Simulation summary

formula  system  theory  remark  result
amorphous In-Ga-Zn-O (In:Ga:Zn = 2:3:1)  O atom (bonded to 3 In and 1 Ga; 2.88 Å from the defect) at interstitial H (charge -1; as a hydroxyl; nearest metals Ga at 2.5 Å, In at 2.6 Å, In at 2.7 Å, In at 3.0 Å and In at 3.2 Å)  LAK on r2SCAN geometries  such values missed their lab check; a learned potential made the glass; it may ionize in a larger cell; metals trap two of the electrons, and in HSE06 such forms are almost never as stable as charge +1  quadrupole coupling C_Q of ¹⁷O -2.60 MHz
amorphous In-Ga-Zn-O (In:Ga:Zn = 3:2:1)  O atom (bonded to 1 Ga and 3 Zn; 2.98 Å from the defect) at interstitial H (charge +1; as a hydroxyl; nearest metals Ga at 2.4 Å, Zn at 2.5 Å, Ga at 2.8 Å, Zn at 2.9 Å and Ga at 3.1 Å)  LAK on r2SCAN geometries  such values missed their lab check; a learned potential made the glass  quadrupole coupling C_Q of ¹⁷O -2.04 MHz
amorphous In-Ga-Zn-O (In:Ga:Zn = 1:4:1)  O atom (bonded to 3 Ga; 2.85 Å from the defect) at an O vacancy (charge 0; the missing O was bonded to 2 Ga and 1 Zn; nearest metals Zn at 1.3 Å, Ga at 1.5 Å, Ga at 2.9 Å, Ga at 3.2 Å and Ga at 3.3 Å)  LAK on r2SCAN geometries  such values missed their lab check; a learned potential made the glass  quadrupole coupling C_Q of ¹⁷O 5.64 MHz
amorphous In-Zn oxide (In:Zn = 2:1)  O atom (bonded to 2 In and 2 Zn; 3.30 Å from the defect) at interstitial H (charge +1; as a hydroxyl; nearest metals In at 2.5 Å, In at 2.6 Å, Zn at 2.7 Å, In at 2.8 Å and Zn at 2.9 Å)  HSE06 on r2SCAN geometries  such values missed their lab check; a learned potential made the glass; the sign means little, as η is near 1  quadrupole coupling C_Q of ¹⁷O -3.90 MHz
amorphous indium zinc oxide with an atomic In:Zn ratio of 1:2  O atom (bonded to 2 In and 2 Zn at 1.93 to 2.23 Å) (the lower in coupling of 2 such), pristine, quenched model 7  HSE06 on r2SCAN geometries  such values missed their lab check; a learned potential made the glass  quadrupole coupling C_Q of ¹⁷O -2.93 MHz
amorphous gallium zinc oxide with an atomic Ga:Zn ratio of 5:1  O atom (bonded to 2 Ga and 1 Zn; 3.39 Å from the defect) at an O vacancy (charge 0; the missing O was bonded to 1 Ga and 2 Zn; nearest metals Ga at 1.5 Å, Zn at 1.6 Å, Zn at 2.5 Å, Ga at 3.2 Å and Ga at 3.5 Å)  LAK on r2SCAN geometries  such values missed their lab check; a learned potential made the glass  quadrupole coupling C_Q of ¹⁷O 5.48 MHz
amorphous In-Ga-Zn-O (In:Ga:Zn = 5:1:6)  O atom (bonded to 3 In and 1 Ga; 2.61 Å from the defect) at an O vacancy holding one H (charge -1; as H on metal; the missing O was bonded to 2 In and 1 Ga; nearest metals Ga at 1.6 Å, In at 1.7 Å, In at 2.4 Å, Zn at 3.3 Å and Zn at 3.7 Å)  HSE06 on r2SCAN geometries  such values missed their lab check; a learned potential made the glass; it may ionize in a larger cell; metals trap two of the electrons, and in HSE06 such forms are almost never as stable as charge +1  quadrupole coupling C_Q of ¹⁷O -3.67 MHz
amorphous indium gallium oxide with an atomic In:Ga ratio of 1:5  O atom (bonded to 3 Ga; 2.94 Å from the defect) at interstitial H (charge -1; as H on metal; nearest metals Ga at 1.6 Å, In at 2.1 Å, Ga at 3.0 Å, Ga at 3.0 Å and Ga at 3.3 Å)  DFT-r2SCAN  such values missed their lab check; a learned potential made the glass; usually not the lowest form at this charge  quadrupole coupling C_Q of ¹⁷O 5.21 MHz; field-gradient asymmetry η 0.16
amorphous In-Ga oxide (In:Ga = 1:1)  O atom (bonded to 1 In and 2 Ga at 1.88 to 2.15 Å), defect-free, quenched sample 6  DFT-r2SCAN  such values missed their lab check; a learned potential made the glass  quadrupole coupling C_Q of ¹⁷O 5.65 MHz; field-gradient asymmetry η 0.35
amorphous In-Zn oxide (In:Zn = 5:1)  O atom (bonded to 4 In at 2.10 to 2.39 Å), defect-free, quenched sample 3  DFT-r2SCAN  such values missed their lab check; a learned potential made the glass; the sign means little, as η is near 1  quadrupole coupling C_Q of ¹⁷O -1.40 MHz; field-gradient asymmetry η 0.94
amorphous gallium zinc oxide with an atomic Ga:Zn ratio of 2:1  O atom (bonded to 3 Ga and 1 Zn; to 2 Ga and 1 Zn without the defect; 2.60 Å from the defect) at interstitial H (charge -1; as H on metal; nearest metals Zn at 1.7 Å, Ga at 1.7 Å, Ga at 3.2 Å, Ga at 3.3 Å and Ga at 3.4 Å)  HSE06 on r2SCAN geometries  such values missed their lab check; a learned potential made the glass; usually not the lowest form at this charge; includes a lasting rearrangement of the glass  quadrupole coupling C_Q of ¹⁷O -4.27 MHz
amorphous indium gallium oxide with an atomic In:Ga ratio of 2:1  O atom (bonded to 4 In at 2.09 to 2.29 Å), pristine, quenched model 7  HSE06 on r2SCAN geometries  such values missed their lab check; a learned potential made the glass  quadrupole coupling C_Q of ¹⁷O 2.90 MHz
amorphous In-Ga-Zn oxide (In:Ga:Zn = 3:1:1)  O atom (bonded to 3 In and 1 Zn; 3.87 Å from the defect) at interstitial H (charge +1; as a hydroxyl; nearest metals In at 2.6 Å, In at 2.6 Å, In at 2.6 Å, Ga at 2.7 Å and In at 2.8 Å)  DFT-r2SCAN  such values missed their lab check; a learned potential made the glass; includes a lasting rearrangement of the glass  quadrupole coupling C_Q of ¹⁷O 2.96 MHz; field-gradient asymmetry η 0.36
amorphous indium gallium oxide with an atomic In:Ga ratio of 1:2  O atom (bonded to 2 In and 1 Ga; 2.94 Å from the defect) at an O vacancy (charge 0; the missing O was bonded to 1 In and 2 Ga; nearest metals Ga at 1.2 Å, In at 2.2 Å, Ga at 2.6 Å, Ga at 2.8 Å and Ga at 3.5 Å)  LAK on r2SCAN geometries  such values missed their lab check; a learned potential made the glass; the sign means little, as η is near 1  quadrupole coupling C_Q of ¹⁷O -4.63 MHz
amorphous Ga2O3  O atom (bonded to 3 Ga; 2.75 Å from the defect) at an O vacancy (charge 0; the missing O was bonded to 3 Ga; nearest metals Ga at 1.4 Å, Ga at 1.7 Å, Ga at 2.5 Å, Ga at 3.3 Å and Ga at 3.4 Å)  HSE06 on r2SCAN geometries  such values missed their lab check; a learned potential made the glass  quadrupole coupling C_Q of ¹⁷O 5.62 MHz